Relaxed structures from a DFT study of these cases:
- HfCl4 adsorbed on a full inhibitor layer of (dimethylamino)trimethylsilane (bound by SiMe3(NMe2) → SiC3H9* + C2H6N*; 1.1 per nm²) on Ru(0001), with a quarter layer of O in hcp hollows (2×2)
- the reaction HfCl4 → HfCl3* + Cl* at a full inhibitor layer of (dimethylamino)trimethylsilane (bound by SiMe3(NMe2) → SiC3H9* + C2H6N*; 1.1 per nm²) on Ru(0001), with a quarter layer of O in hcp hollows (2×2)
- HfCl4 adsorbed on a full inhibitor layer of (dimethylamino)trimethylsilane (bound by SiMe3(NMe2) → SiC3H9* + C2H6N*; 1.1 per nm²), less one molecule per cell, on Ru(0001), with a quarter layer of O in hcp hollows (2×2)
- the reaction HfCl4 → HfCl3* + Cl* at a full inhibitor layer of (dimethylamino)trimethylsilane (bound by SiMe3(NMe2) → SiC3H9* + C2H6N*; 1.1 per nm²), less one molecule per cell, on Ru(0001), with a quarter layer of O in hcp hollows (2×2)

They can include metastable forms and reference structures, such as a clean host or a free molecule. Learned potentials proposed many of the starting structures, and made any amorphous part.

A slab (C10Cl4H30HfN2O7Ru112Si2), relaxed in r2SCAN+rVV10 with the first 56 atoms held:
168
Lattice="14.2712 0 0 -7.1356 12.3592 0 0 0 25" pbc="T T F"
Ru 4.077 0.589 6
Ru 11.213 0.589 6
Ru -0.51 1.471 6
Ru 6.626 1.471 6
Ru 2.039 2.354 6
Ru 9.174 2.354 6
Ru 4.587 3.237 6
Ru 11.723 3.237 6
Ru 0 4.12 6
Ru 7.136 4.12 6
Ru 2.548 5.003 6
Ru 9.684 5.003 6
Ru -2.039 5.885 6
Ru 5.097 5.885 6
Ru 0.51 6.768 6
Ru 7.645 6.768 6
Ru -4.078 7.651 6
Ru 3.058 7.651 6
Ru -1.529 8.534 6
Ru 5.607 8.534 6
Ru 1.019 9.417 6
Ru 8.155 9.417 6
Ru -3.568 10.299 6
Ru 3.568 10.299 6
Ru -1.019 11.182 6
Ru 6.116 11.182 6
Ru -5.606 12.065 6
Ru 1.529 12.065 6
Ru 5.606 0.294 8.126
Ru 12.742 0.294 8.126
Ru 1.019 1.177 8.126
Ru 8.155 1.177 8.126
Ru 3.568 2.06 8.126
Ru 10.703 2.06 8.126
Ru -1.019 2.943 8.126
Ru 6.116 2.943 8.126
Ru 1.529 3.826 8.126
Ru 8.665 3.826 8.126
Ru 4.078 4.708 8.126
Ru 11.213 4.708 8.126
Ru -0.51 5.591 8.126
Ru 6.626 5.591 8.126
Ru 2.039 6.474 8.126
Ru 9.174 6.474 8.126
Ru -2.549 7.357 8.126
Ru 4.587 7.357 8.126
Ru 0 8.239 8.126
Ru 7.136 8.239 8.126
Ru -4.587 9.122 8.126
Ru 2.548 9.122 8.126
Ru -2.039 10.005 8.126
Ru 5.097 10.005 8.126
Ru 0.51 10.888 8.126
Ru 7.645 10.888 8.126
Ru -4.077 11.771 8.126
Ru 3.058 11.771 8.126
Ru 4.079 0.596 10.211
Ru 11.226 0.611 10.241
Ru 9.188 2.352 10.227
Ru 11.717 3.216 10.242
Ru 0.002 4.121 10.245
Ru 2.549 4.981 10.246
Ru -2.028 5.905 10.237
Ru 5.098 5.879 10.195
Ru -4.088 7.648 10.237
Ru 1.016 9.409 10.224
Ru 6.645 1.439 10.267
Ru -0.517 1.48 10.262
Ru 2.045 2.345 10.272
Ru 4.558 3.23 10.263
Ru 7.169 4.156 10.264
Ru 9.664 4.993 10.288
Ru 0.497 6.777 10.266
Ru 7.633 6.758 10.282
Ru 3.06 7.661 10.271
Ru -1.523 8.508 10.267
Ru 5.588 8.538 10.264
Ru 8.171 9.41 10.27
Ru -3.613 10.304 10.276
Ru 3.557 10.269 10.255
Ru -0.999 11.204 10.277
Ru 6.11 11.189 10.256
Ru -5.594 12.073 10.263
Ru 1.511 12.064 10.279
Ru 12.714 0.293 12.31
Ru 0.967 1.2 12.294
Ru 10.728 2.058 12.335
Ru 6.11 2.932 12.254
Ru -1.029 2.961 12.31
Ru 1.58 3.773 12.293
Ru 4.023 4.647 12.307
Ru 11.28 4.704 12.29
Ru -0.567 5.585 12.307
Ru 2.026 6.421 12.317
Ru 9.162 6.465 12.335
Ru -2.47 7.361 12.338
Ru 4.559 7.395 12.292
Ru -0.07 8.175 12.346
Ru 7.079 8.267 12.344
Ru -2.022 10.005 12.266
Ru 5.059 10.031 12.314
Ru 7.652 10.913 12.277
Ru 3.123 11.769 12.283
Ru 5.702 0.286 12.356
Ru 8.11 1.093 12.363
Ru 3.532 2.135 12.364
Ru 2.599 9.083 12.372
Ru -4.606 9.226 12.446
Ru 0.481 10.973 12.369
Ru -4.117 11.73 12.418
Ru 8.626 3.898 12.454
Ru 6.712 5.567 12.469
O 4.132 0.658 13.53
O 9.181 2.292 13.546
O -4.037 7.621 13.544
O 0.993 9.409 13.492
O 5.006 5.885 13.66
O -1.558 4.584 13.948
O 4.576 11.584 13.913
N 7.562 4.578 14.114
N -4.364 10.511 14.097
H 5.841 3.206 14.152
H -2.29 9.96 14.339
H 7.839 10.968 14.437
C 6.709 3.581 14.765
H 8.994 5.998 14.77
Cl 2.167 6.127 14.759
Cl 6.691 8.267 14.837
H 11.587 2.268 14.883
C -3.179 10.288 14.922
C -5.474 10.854 14.982
H 13.229 1.659 15.146
H 7.297 2.725 15.105
Hf 4.372 7.262 15.062
C 8.298 5.263 15.178
H -0.206 7.29 15.165
H -1.971 7.417 15.271
H -2.893 11.206 15.444
H 2.036 11.493 15.43
C 12.193 1.588 15.488
H 0.743 3.692 15.459
H -5.276 11.809 15.484
Si 4.433 12.196 15.476
H 6.177 4.036 15.609
Si -1.34 5.056 15.552
H -3.363 9.482 15.641
H 9.361 0.874 15.674
H 8.864 4.52 15.744
C -1.091 6.903 15.67
H -5.638 10.069 15.728
H 7.603 5.768 15.854
C 2.626 12.252 15.945
Cl 3.21 9.088 15.984
H 10.857 3.839 16.312
C 0.103 4.091 16.251
H 5.712 10.24 16.414
H 12.156 1.947 16.523
H 10.708 5.597 16.475
C 11.392 4.752 16.567
C 5.581 11.294 16.643
H 6.561 11.778 16.628
H -1.007 7.166 16.732
H -0.243 3.252 16.854
H 0.725 4.729 16.883
Cl 4.989 6 16.964
H 2.489 12.106 17.019
H -2.589 4.683 17.62
H 5.198 11.365 17.665

A slab (C10Cl4H30HfN2O7Ru112Si2), relaxed in r2SCAN+rVV10 with the first 56 atoms held:
168
Lattice="14.2712 0 0 -7.1356 12.3592 0 0 0 25" pbc="T T F"
Ru 4.077 0.589 6
Ru 11.213 0.589 6
Ru -0.51 1.471 6
Ru 6.626 1.471 6
Ru 2.039 2.354 6
Ru 9.174 2.354 6
Ru 4.587 3.237 6
Ru 11.723 3.237 6
Ru 0 4.12 6
Ru 7.136 4.12 6
Ru 2.548 5.003 6
Ru 9.684 5.003 6
Ru -2.039 5.885 6
Ru 5.097 5.885 6
Ru 0.51 6.768 6
Ru 7.645 6.768 6
Ru -4.078 7.651 6
Ru 3.058 7.651 6
Ru -1.529 8.534 6
Ru 5.607 8.534 6
Ru 1.019 9.417 6
Ru 8.155 9.417 6
Ru -3.568 10.299 6
Ru 3.568 10.299 6
Ru -1.019 11.182 6
Ru 6.116 11.182 6
Ru -5.606 12.065 6
Ru 1.529 12.065 6
Ru 5.606 0.294 8.126
Ru 12.742 0.294 8.126
Ru 1.019 1.177 8.126
Ru 8.155 1.177 8.126
Ru 3.568 2.06 8.126
Ru 10.703 2.06 8.126
Ru -1.019 2.943 8.126
Ru 6.116 2.943 8.126
Ru 1.529 3.826 8.126
Ru 8.665 3.826 8.126
Ru 4.078 4.708 8.126
Ru 11.213 4.708 8.126
Ru -0.51 5.591 8.126
Ru 6.626 5.591 8.126
Ru 2.039 6.474 8.126
Ru 9.174 6.474 8.126
Ru -2.549 7.357 8.126
Ru 4.587 7.357 8.126
Ru 0 8.239 8.126
Ru 7.136 8.239 8.126
Ru -4.587 9.122 8.126
Ru 2.548 9.122 8.126
Ru -2.039 10.005 8.126
Ru 5.097 10.005 8.126
Ru 0.51 10.888 8.126
Ru 7.645 10.888 8.126
Ru -4.077 11.771 8.126
Ru 3.058 11.771 8.126
Ru 4.078 0.596 10.212
Ru 11.225 0.609 10.247
Ru 9.188 2.354 10.226
Ru 11.719 3.21 10.24
Ru 0.002 4.116 10.239
Ru 2.549 4.98 10.246
Ru -2.029 5.904 10.236
Ru 5.097 5.876 10.191
Ru -4.089 7.646 10.235
Ru 1.018 9.41 10.226
Ru 6.646 1.442 10.268
Ru -0.517 1.477 10.256
Ru 2.045 2.345 10.272
Ru 4.559 3.23 10.262
Ru 7.169 4.157 10.267
Ru 9.663 4.993 10.288
Ru 0.494 6.777 10.264
Ru 7.632 6.757 10.28
Ru 3.056 7.663 10.274
Ru -1.524 8.505 10.266
Ru 5.589 8.538 10.255
Ru 8.171 9.411 10.266
Ru -3.614 10.306 10.271
Ru 3.556 10.269 10.259
Ru -0.999 11.207 10.275
Ru 6.11 11.186 10.252
Ru -5.594 12.073 10.265
Ru 1.518 12.065 10.288
Ru 12.713 0.291 12.306
Ru 0.969 1.201 12.295
Ru 10.722 2.057 12.334
Ru 6.11 2.933 12.257
Ru -1.034 2.961 12.312
Ru 1.584 3.773 12.29
Ru 4.028 4.656 12.303
Ru 11.279 4.694 12.285
Ru -0.564 5.583 12.306
Ru 2.016 6.419 12.314
Ru 9.162 6.468 12.333
Ru -2.471 7.355 12.341
Ru 4.56 7.388 12.279
Ru -0.083 8.163 12.343
Ru 7.071 8.272 12.338
Ru -2.022 10.007 12.26
Ru 5.07 10.035 12.312
Ru 7.655 10.91 12.272
Ru 3.125 11.769 12.301
Ru 5.702 0.291 12.356
Ru 8.113 1.098 12.367
Ru 3.532 2.135 12.365
Ru 2.597 9.087 12.385
Ru -4.603 9.223 12.441
Ru 0.474 10.98 12.366
Ru -4.114 11.734 12.423
Ru 8.629 3.909 12.469
Ru 6.704 5.572 12.476
O 4.135 0.662 13.535
O -4.042 7.623 13.541
O 0.955 9.409 13.471
O 9.182 2.297 13.557
O 4.992 5.9 13.677
O -1.506 4.476 13.917
O 4.665 11.53 13.946
N 7.562 4.612 14.126
N -4.314 10.49 14.094
H 5.883 3.19 14.174
H -2.243 9.881 14.291
H 7.909 10.938 14.479
C 6.72 3.616 14.794
Cl 2.055 6.121 14.75
H 8.959 6.074 14.779
Cl 6.577 8.334 14.81
H 12.789 2.024 14.905
C -3.107 10.263 14.884
Hf 4.252 7.29 15.009
C -5.406 10.791 15.013
H -0.161 0.875 15.093
H 7.326 2.788 15.173
C 8.235 5.368 15.188
H 9.875 1.096 15.433
H -2.671 6.987 15.405
H -0.905 7.165 15.413
H -2.781 11.187 15.37
C 13.14 1.179 15.5
H 10.561 3.541 15.456
Si 4.806 12.106 15.526
H 6.161 4.084 15.612
Si -1.554 4.773 15.574
H -3.283 9.48 15.63
H -5.196 11.715 15.566
H 0.62 3.553 15.735
Cl 3.016 9.188 15.676
H -5.557 9.964 15.715
H 8.757 4.669 15.845
H 7.495 5.918 15.776
C -1.743 6.607 15.84
C 10.255 0.303 16.081
H 2.403 11.84 16.065
C 11.225 3.873 16.259
C 0.012 4.169 16.402
H 13.31 1.523 16.523
H 6.636 10.73 16.495
H 0.628 5.003 16.739
H 11.508 2.991 16.833
C 5.609 10.968 16.772
H 10.658 4.532 16.921
H -1.764 6.807 16.917
Cl 4.873 6.155 16.99
H 5.088 10.042 16.991
H 10.3 0.693 17.102
H -0.238 3.564 17.276
H 5.656 11.552 17.699

A slab (C10H30N2O7Ru112Si2), relaxed in r2SCAN+rVV10 with the first 56 atoms held:
163
Lattice="14.2712 0 0 -7.1356 12.3592 0 0 0 25" pbc="T T F"
Ru 4.077 0.589 6
Ru 11.213 0.589 6
Ru -0.51 1.471 6
Ru 6.626 1.471 6
Ru 2.039 2.354 6
Ru 9.174 2.354 6
Ru 4.587 3.237 6
Ru 11.723 3.237 6
Ru 0 4.12 6
Ru 7.136 4.12 6
Ru 2.548 5.003 6
Ru 9.684 5.003 6
Ru -2.039 5.885 6
Ru 5.097 5.885 6
Ru 0.51 6.768 6
Ru 7.645 6.768 6
Ru -4.078 7.651 6
Ru 3.058 7.651 6
Ru -1.529 8.534 6
Ru 5.607 8.534 6
Ru 1.019 9.417 6
Ru 8.155 9.417 6
Ru -3.568 10.299 6
Ru 3.568 10.299 6
Ru -1.019 11.182 6
Ru 6.116 11.182 6
Ru -5.606 12.065 6
Ru 1.529 12.065 6
Ru 5.606 0.294 8.126
Ru 12.742 0.294 8.126
Ru 1.019 1.177 8.126
Ru 8.155 1.177 8.126
Ru 3.568 2.06 8.126
Ru 10.703 2.06 8.126
Ru -1.019 2.943 8.126
Ru 6.116 2.943 8.126
Ru 1.529 3.826 8.126
Ru 8.665 3.826 8.126
Ru 4.078 4.708 8.126
Ru 11.213 4.708 8.126
Ru -0.51 5.591 8.126
Ru 6.626 5.591 8.126
Ru 2.039 6.474 8.126
Ru 9.174 6.474 8.126
Ru -2.549 7.357 8.126
Ru 4.587 7.357 8.126
Ru 0 8.239 8.126
Ru 7.136 8.239 8.126
Ru -4.587 9.122 8.126
Ru 2.548 9.122 8.126
Ru -2.039 10.005 8.126
Ru 5.097 10.005 8.126
Ru 0.51 10.888 8.126
Ru 7.645 10.888 8.126
Ru -4.077 11.771 8.126
Ru 3.058 11.771 8.126
Ru 4.077 0.596 10.219
Ru 11.221 0.611 10.242
Ru 9.183 2.356 10.228
Ru -0.005 4.113 10.227
Ru 5.093 5.892 10.225
Ru -4.084 7.645 10.228
Ru 1.022 9.411 10.216
Ru 3.563 10.268 10.242
Ru 6.646 1.44 10.269
Ru -0.528 1.479 10.262
Ru 2.05 2.361 10.267
Ru 4.554 3.242 10.275
Ru 11.73 3.208 10.261
Ru 7.166 4.158 10.268
Ru 2.556 4.969 10.259
Ru 9.658 4.992 10.267
Ru -2.017 5.905 10.252
Ru 0.481 6.772 10.26
Ru 7.629 6.757 10.265
Ru 3.077 7.667 10.279
Ru -1.525 8.5 10.268
Ru 5.587 8.526 10.265
Ru 8.174 9.413 10.253
Ru -3.612 10.307 10.267
Ru -0.999 11.205 10.274
Ru 6.112 11.179 10.257
Ru -5.59 12.065 10.255
Ru 1.51 12.063 10.278
Ru 12.722 0.302 12.332
Ru 0.979 1.164 12.278
Ru -1.082 2.884 12.35
Ru 6.11 2.938 12.256
Ru 11.225 4.703 12.262
Ru 2.025 6.455 12.261
Ru 9.16 6.473 12.316
Ru 7.109 8.284 12.28
Ru -2.019 9.999 12.258
Ru 5.068 9.991 12.336
Ru 7.649 10.884 12.28
Ru 3.12 11.756 12.273
Ru 5.708 0.283 12.356
Ru 8.114 1.095 12.363
Ru 3.528 2.139 12.374
Ru 10.781 2.07 12.366
Ru 1.612 3.797 12.361
Ru 3.999 4.647 12.363
Ru -0.54 5.655 12.353
Ru -2.443 7.321 12.362
Ru 4.549 7.446 12.376
Ru -0.055 8.159 12.361
Ru 2.61 9.077 12.366
Ru -4.603 9.21 12.44
Ru 0.486 10.97 12.368
Ru -4.117 11.717 12.427
Ru 8.637 3.924 12.461
Ru 6.713 5.584 12.461
O 4.135 0.657 13.533
O 9.196 2.289 13.528
O 5.007 5.893 13.529
O -4.013 7.606 13.542
O 0.99 9.399 13.502
O 0 4.117 13.73
O 4.547 11.466 13.89
N 7.583 4.646 14.14
N -4.314 10.463 14.097
H 6.365 2.825 14.204
H -2.219 9.946 14.295
H 7.903 10.884 14.469
H 8.863 6.232 14.738
C 6.742 3.674 14.831
C -3.112 10.239 14.892
C -5.424 10.704 15.01
C 8.234 5.457 15.174
H 5.871 4.16 15.28
Si -0.002 4.177 15.415
H -2.834 11.148 15.436
H 9.945 1.132 15.545
H -0.157 1.725 15.527
H 11.812 3.924 15.475
H 2.224 5.237 15.524
H 0.943 6.455 15.49
H 1.971 10.507 15.475
Si 4.257 11.477 15.537
H 1.523 2.258 15.642
H 7.324 3.151 15.599
H -1.989 5.626 15.554
H 3.193 9.243 15.577
H -3.265 9.406 15.588
H -5.232 11.593 15.626
H 11.644 1.568 15.695
H -5.587 9.836 15.661
H 8.86 4.816 15.808
H 7.472 5.938 15.8
C -1.739 4.623 15.913
C 1.228 5.482 15.904
C 2.926 10.243 15.933
C 10.889 0.844 16.015
C 0.503 2.475 15.974
H 6.185 10.023 16.069
H 6.621 11.732 16.268
C 5.828 10.996 16.417
H -1.867 4.605 16.999
H 1.294 5.585 16.991
H 2.783 10.186 17.017
H 10.777 0.929 17.1
H 0.461 2.366 17.061
H 5.643 10.92 17.492

A slab (C10Cl4H30HfN2O7Ru112Si2), relaxed in r2SCAN+rVV10 with the first 56 atoms held:
168
Lattice="14.2712 0 0 -7.1356 12.3592 0 0 0 25" pbc="T T F"
Ru 4.077 0.589 6
Ru 11.213 0.589 6
Ru -0.51 1.471 6
Ru 6.626 1.471 6
Ru 2.039 2.354 6
Ru 9.174 2.354 6
Ru 4.587 3.237 6
Ru 11.723 3.237 6
Ru 0 4.12 6
Ru 7.136 4.12 6
Ru 2.548 5.003 6
Ru 9.684 5.003 6
Ru -2.039 5.885 6
Ru 5.097 5.885 6
Ru 0.51 6.768 6
Ru 7.645 6.768 6
Ru -4.078 7.651 6
Ru 3.058 7.651 6
Ru -1.529 8.534 6
Ru 5.607 8.534 6
Ru 1.019 9.417 6
Ru 8.155 9.417 6
Ru -3.568 10.299 6
Ru 3.568 10.299 6
Ru -1.019 11.182 6
Ru 6.116 11.182 6
Ru -5.606 12.065 6
Ru 1.529 12.065 6
Ru 5.606 0.294 8.126
Ru 12.742 0.294 8.126
Ru 1.019 1.177 8.126
Ru 8.155 1.177 8.126
Ru 3.568 2.06 8.126
Ru 10.703 2.06 8.126
Ru -1.019 2.943 8.126
Ru 6.116 2.943 8.126
Ru 1.529 3.826 8.126
Ru 8.665 3.826 8.126
Ru 4.078 4.708 8.126
Ru 11.213 4.708 8.126
Ru -0.51 5.591 8.126
Ru 6.626 5.591 8.126
Ru 2.039 6.474 8.126
Ru 9.174 6.474 8.126
Ru -2.549 7.357 8.126
Ru 4.587 7.357 8.126
Ru 0 8.239 8.126
Ru 7.136 8.239 8.126
Ru -4.587 9.122 8.126
Ru 2.548 9.122 8.126
Ru -2.039 10.005 8.126
Ru 5.097 10.005 8.126
Ru 0.51 10.888 8.126
Ru 7.645 10.888 8.126
Ru -4.077 11.771 8.126
Ru 3.058 11.771 8.126
Ru 4.08 0.605 10.212
Ru 11.225 0.61 10.24
Ru 9.189 2.354 10.225
Ru 11.72 3.214 10.247
Ru -0.001 4.112 10.246
Ru 2.547 4.98 10.225
Ru -2.033 5.906 10.237
Ru 5.102 5.875 10.21
Ru -4.09 7.652 10.237
Ru 1.017 9.412 10.226
Ru 6.646 1.441 10.263
Ru -0.519 1.476 10.266
Ru 2.042 2.337 10.261
Ru 4.557 3.231 10.251
Ru 7.175 4.159 10.26
Ru 9.668 4.992 10.291
Ru 0.493 6.781 10.255
Ru 7.631 6.759 10.291
Ru 3.058 7.668 10.256
Ru -1.524 8.507 10.265
Ru 5.591 8.534 10.275
Ru 8.17 9.415 10.269
Ru -3.612 10.304 10.273
Ru 3.561 10.265 10.253
Ru -0.999 11.206 10.273
Ru 6.109 11.185 10.259
Ru -5.595 12.072 10.266
Ru 1.511 12.066 10.274
Ru 6.109 2.939 12.247
Ru 12.713 0.298 12.319
Ru 0.965 1.196 12.292
Ru 3.544 2.117 12.345
Ru 10.733 2.055 12.337
Ru -1.038 2.959 12.32
Ru 1.581 3.804 12.311
Ru 4.036 4.662 12.3
Ru 11.28 4.701 12.293
Ru -0.576 5.596 12.291
Ru 2.024 6.416 12.277
Ru 9.171 6.466 12.334
Ru -2.47 7.361 12.341
Ru 4.551 7.385 12.299
Ru -0.067 8.173 12.345
Ru -2.018 10.005 12.261
Ru 5.055 10.035 12.334
Ru 7.655 10.925 12.279
Ru 3.119 11.762 12.273
Ru 5.707 0.292 12.354
Ru 8.113 1.098 12.356
Ru 8.628 3.895 12.448
Ru 7.108 8.283 12.363
Ru 2.595 9.075 12.372
Ru 0.48 10.979 12.363
Ru -4.099 11.737 12.414
Ru 6.72 5.575 12.49
Ru -4.607 9.239 12.455
O 4.139 0.664 13.537
O 9.183 2.288 13.545
O -4.032 7.627 13.547
O 0.98 9.42 13.487
O 5.028 5.905 13.721
O -1.502 4.529 13.947
O 4.54 11.527 13.916
N 7.575 4.557 14.116
N -4.296 10.539 14.107
H 5.842 3.207 14.156
Cl 2.088 5.118 14.332
H -2.242 9.862 14.285
H -6.297 11.132 14.537
C 6.72 3.561 14.766
H 9.045 5.94 14.755
Cl 7.15 8.429 14.921
C -3.086 10.28 14.883
H 11.341 2.107 15.019
Hf 4.948 7.462 14.952
C -5.319 11.023 15.034
H 7.304 2.695 15.088
C 8.374 5.187 15.168
H 0.222 6.992 15.163
H -1.495 7.41 15.273
H 9.054 0.404 15.392
H 12.984 1.553 15.36
H -2.722 11.196 15.359
H -5.034 12.011 15.415
H 1.978 10.998 15.494
Si 4.254 12.025 15.496
C 11.936 1.435 15.645
H 0.464 3.149 15.619
H 6.205 4.011 15.622
Si -1.246 4.97 15.556
H -3.282 9.509 15.638
H 8.974 4.415 15.656
C -0.713 6.756 15.673
Cl 2.985 8.485 15.741
H 7.727 5.653 15.916
H -5.447 10.332 15.874
C 2.432 11.919 15.862
H 10.771 5.72 16.243
C -0.007 3.81 16.35
H 10.898 3.956 16.41
H 6.367 11.063 16.354
C 11.433 4.898 16.521
H 11.828 1.765 16.683
H -0.584 7.006 16.733
C 5.322 11.047 16.674
H 0.79 4.377 16.837
H 5.013 10.011 16.806
Cl 5.255 6.103 16.88
H 2.257 11.973 16.941
H -0.492 3.189 17.105
H -2.594 5.019 17.581
H 5.276 11.523 17.658

A slab (C5Cl4H15HfNO7Ru112Si), relaxed in r2SCAN+rVV10 with the first 56 atoms held:
146
Lattice="14.2712 0 0 -7.1356 12.3592 0 0 0 25" pbc="T T F"
Ru 4.077 0.589 6
Ru 11.213 0.589 6
Ru -0.51 1.471 6
Ru 6.626 1.471 6
Ru 2.039 2.354 6
Ru 9.174 2.354 6
Ru 4.587 3.237 6
Ru 11.723 3.237 6
Ru 0 4.12 6
Ru 7.136 4.12 6
Ru 2.548 5.003 6
Ru 9.684 5.003 6
Ru -2.039 5.885 6
Ru 5.097 5.885 6
Ru 0.51 6.768 6
Ru 7.645 6.768 6
Ru -4.078 7.651 6
Ru 3.058 7.651 6
Ru -1.529 8.534 6
Ru 5.607 8.534 6
Ru 1.019 9.417 6
Ru 8.155 9.417 6
Ru -3.568 10.299 6
Ru 3.568 10.299 6
Ru -1.019 11.182 6
Ru 6.116 11.182 6
Ru -5.606 12.065 6
Ru 1.529 12.065 6
Ru 5.606 0.294 8.126
Ru 12.742 0.294 8.126
Ru 1.019 1.177 8.126
Ru 8.155 1.177 8.126
Ru 3.568 2.06 8.126
Ru 10.703 2.06 8.126
Ru -1.019 2.943 8.126
Ru 6.116 2.943 8.126
Ru 1.529 3.826 8.126
Ru 8.665 3.826 8.126
Ru 4.078 4.708 8.126
Ru 11.213 4.708 8.126
Ru -0.51 5.591 8.126
Ru 6.626 5.591 8.126
Ru 2.039 6.474 8.126
Ru 9.174 6.474 8.126
Ru -2.549 7.357 8.126
Ru 4.587 7.357 8.126
Ru 0 8.239 8.126
Ru 7.136 8.239 8.126
Ru -4.587 9.122 8.126
Ru 2.548 9.122 8.126
Ru -2.039 10.005 8.126
Ru 5.097 10.005 8.126
Ru 0.51 10.888 8.126
Ru 7.645 10.888 8.126
Ru -4.077 11.771 8.126
Ru 3.058 11.771 8.126
Ru 4.095 0.604 10.186
Ru 9.18 2.354 10.225
Ru -0.005 4.111 10.219
Ru 5.088 5.894 10.224
Ru -4.078 7.651 10.234
Ru 1.021 9.414 10.222
Ru -3.588 10.293 10.242
Ru 3.565 10.267 10.245
Ru 11.224 0.614 10.253
Ru 6.649 1.442 10.264
Ru -0.52 1.477 10.283
Ru 2.044 2.361 10.277
Ru 11.737 3.214 10.281
Ru 4.558 3.253 10.26
Ru 7.162 4.153 10.267
Ru 2.551 4.97 10.279
Ru 9.656 4.99 10.269
Ru -2.019 5.906 10.275
Ru 0.48 6.772 10.278
Ru 7.627 6.751 10.27
Ru 3.078 7.666 10.278
Ru -1.523 8.514 10.282
Ru 5.587 8.526 10.257
Ru 8.163 9.425 10.259
Ru -0.998 11.196 10.278
Ru 6.118 11.179 10.259
Ru -5.615 12.052 10.255
Ru 1.509 12.063 10.287
Ru -4.066 11.768 12.236
Ru 5.678 0.284 12.346
Ru 12.685 0.312 12.333
Ru 1.017 1.154 12.335
Ru 3.549 2.13 12.34
Ru 6.105 2.927 12.253
Ru 11.21 4.705 12.275
Ru 2.036 6.47 12.274
Ru 9.145 6.452 12.309
Ru 7.101 8.268 12.272
Ru -4.608 9.181 12.332
Ru -2.06 10.022 12.325
Ru 5.061 9.999 12.326
Ru 7.691 10.844 12.343
Ru 3.123 11.751 12.273
Ru 8.105 1.099 12.366
Ru 10.773 2.071 12.365
Ru -1.098 2.872 12.368
Ru 1.617 3.806 12.37
Ru 4.003 4.646 12.361
Ru -0.546 5.677 12.366
Ru -2.442 7.326 12.365
Ru 4.545 7.448 12.37
Ru -0.05 8.166 12.368
Ru 2.611 9.081 12.36
Ru 0.484 10.973 12.377
Ru 8.625 3.915 12.467
Ru 6.701 5.575 12.464
O 9.185 2.28 13.535
O -0.005 4.119 13.482
O 4.995 5.903 13.528
O -4.055 7.658 13.487
O 1.012 9.421 13.503
O 4.044 0.587 13.726
O 4.557 11.445 13.878
N 7.568 4.64 14.137
H 6.191 2.926 14.214
H 8.884 6.207 14.719
Cl 1.172 1.304 14.803
C 6.734 3.674 14.848
Cl -2.404 10.112 14.814
Cl 8.06 10.268 14.833
Hf -4.267 11.828 14.923
C 8.241 5.448 15.163
H 1.718 11.233 15.27
H 9.416 0.551 15.401
H 5.954 4.187 15.418
H 7.349 3.055 15.51
H 3.673 8.918 15.464
Si 4.188 11.334 15.526
H 8.856 4.802 15.8
H 7.492 5.952 15.785
H 5.393 9.181 15.778
C 2.431 11.893 15.773
H 12.445 1.112 16.035
C 4.388 9.547 16.003
C 12.484 0.097 16.442
H 6.382 12.115 16.385
H 2.19 11.887 16.84
Cl 3.454 0 17.135
H 4.209 9.412 17.073
H 12.202 0.149 17.497
